Calculated properties

## AlGa₂ScN₄ (P2/m)
MACE-MPA-0 (machine-learned potential) results
volume per atom: 9.9 Å³ per atom

## PtIr2Cu3 (P-6m2)
rev-vdW-DF2 results
volume per atom: 13.5 Å³ per atom

## Al₅RhW₄ (P4/m)
GGA-PBEsol results
volume per atom: 14.7 Å³ per atom

## SnIn₂Te₅ (P1)
r2SCAN meta-GGA results
volume per atom: 40.5 Å³ per atom

## HgZnBe₂S₄ (P-42m)
PET-OMat-S (machine-learned potential) results
volume per atom: 18.6 Å³ per atom

## GaCdAsS (R3m)
HSE06 hybrid DFT results
volume per atom: 24.1 Å³ per atom

## CoMnB (Ima2)
r2SCAN meta-GGA results
volume per atom: 9.2 Å³ per atom

## PdPtNi₂ (P4/mmm)
EAM (force field) results
volume per atom: 12.8 Å³ per atom